{"formula": "T′-phase lanthanum copper oxide", "case": "shear strain of +1.8% between the [001] and [110] directions", "xc": "PBEsol+DMFT", "largest local d moment surviving at long times in the paramagnet [μB]": 0.154, "max. instantaneous d moment [μB]": 0.729, "mass enhancement m*/m": 1.463}